{"compound": "orthorhombic SnSi11", "space_group": "C222", "system": "+0.75% isotropic strain within the (001) plane", "method": "r2SCAN", "longest center-to-vertex distance in the Sn coordination polyhedron [Å]": 2.824, "out-of-plane strain normal to (001) [%]": -0.503}
{"compound": "orthorhombic SnSi2O6", "space_group": "C222", "system": "under 7.5 GPa", "method": "PBE", "longest center-to-vertex distance in the Sn coordination polyhedron [Å]": 1.931, "change in cell volume [%]": -9.538}
{"compound": "orthorhombic Sn2SSe", "space_group": "Pmm2", "system": "-2% isotropic strain within the (001) plane", "method": "PBE", "longest center-to-vertex distance in the Sn coordination polyhedron [Å]": 3.254, "out-of-plane strain normal to (001) [%]": 1.842}
{"compound": "monoclinic SnSi4", "space_group": "Cm", "system": "+1% isotropic strain within the (010) plane", "method": "PBE", "longest center-to-vertex distance in the Sn coordination polyhedron [Å]": 2.639, "out-of-plane strain normal to (010) [%]": -0.461}
{"compound": "orthorhombic Sn4SiGe5", "space_group": "Imm2", "system": "uniaxial strain ε = +1.5% along [010]", "method": "r2SCAN", "longest center-to-vertex distance in the Sn coordination polyhedron [Å]": 2.780, "mean transverse strain ε_trans [%]": -0.342}
{"compound": "monoclinic TiSn3S8", "space_group": "Pm", "system": "-0.8% isotropic strain within the (001) plane", "method": "PBE+D3(BJ)", "longest center-to-vertex distance in the Sn coordination polyhedron [Å]": 2.656, "out-of-plane strain normal to (001) [%]": 0.697}
{"compound": "monoclinic SnSTe", "space_group": "P21/m", "system": "+3% isotropic strain within the (010) plane", "method": "PBE+D3(BJ)", "longest center-to-vertex distance in the Sn coordination polyhedron [Å]": 2.983, "out-of-plane strain normal to (010) [%]": -1.915}
{"compound": "Cu2Ni3Sn2", "space_group": "Cm", "system": "-1.2% biaxial strain in the (100) plane", "method": "PBE", "longest center-to-vertex distance in the Sn coordination polyhedron [Å]": 3.185, "out-of-plane strain normal to (100) [%]": 2.268}
{"compound": "SnSiO4", "space_group": "Pc", "system": "+1% biaxial strain in the (001) plane", "method": "r2SCAN", "longest center-to-vertex distance in the Sn coordination polyhedron [Å]": 2.177, "out-of-plane strain normal to (001) [%]": -0.363}
{"compound": "monoclinic MoSn2S6", "space_group": "C2/m", "system": "uniaxial strain ε = +2% along [100]", "method": "rev-vdW-DF2", "longest center-to-vertex distance in the Sn coordination polyhedron [Å]": 2.661, "mean transverse strain ε_trans [%]": -0.684}
{"compound": "Ba2SnTiO6", "space_group": "Amm2", "system": "+0.5% uniaxial strain along [001]", "method": "PBEsol", "longest center-to-vertex distance in the Sn coordination polyhedron [Å]": 2.079, "mean transverse strain ε_trans [%]": -0.091}
{"compound": "monoclinic SnGe2Si3N8", "space_group": "Pm", "system": "+1.2% isotropic strain within the (010) plane", "method": "PBE", "longest center-to-vertex distance in the Sn coordination polyhedron [Å]": 2.039, "out-of-plane strain normal to (010) [%]": -0.407}
{"compound": "monoclinic Sr2PbSnO6", "space_group": "C2/m", "system": "+3% isotropic strain within the (001) plane", "method": "PBE", "longest center-to-vertex distance in the Sn coordination polyhedron [Å]": 2.127, "out-of-plane strain normal to (001) [%]": -2.335}
{"compound": "WSnO4", "space_group": "Pnna", "system": "+2.4% biaxial strain in the (010) plane", "method": "r2SCAN", "longest center-to-vertex distance in the Sn coordination polyhedron [Å]": 2.390, "out-of-plane strain normal to (010) [%]": -1.337}
{"compound": "orthorhombic Pb2SnSeTe2", "space_group": "Imm2", "system": "+0.8% isotropic strain within the (010) plane", "method": "r2SCAN", "longest center-to-vertex distance in the Sn coordination polyhedron [Å]": 3.228, "out-of-plane strain normal to (010) [%]": -0.093}
{"compound": "orthorhombic SnGeSeTe", "space_group": "Pmn21", "system": "+1.5% isotropic strain within the (010) plane", "method": "rev-vdW-DF2", "longest center-to-vertex distance in the Sn coordination polyhedron [Å]": 2.859, "out-of-plane strain normal to (010) [%]": -0.679}